P at the Rh(111)/TiN(001) coincidence interface, one impurity atom per 1.00 nm², near-coincidence match of 16:11 surface cells, in-plane rotation 4.3°, misfit accommodated by straining TiN 2.4% and -0.8% by r2SCAN meta-GGA (remark: not checked against measurements; an idealized interface, with no sites tried inside the TiN; the host has moments that may be an artifact) -> surface segregation energy E_seg^surf relative to substitution in bulk Rh, solute on the TiN fracture surface (negative if bound) 0.31 eV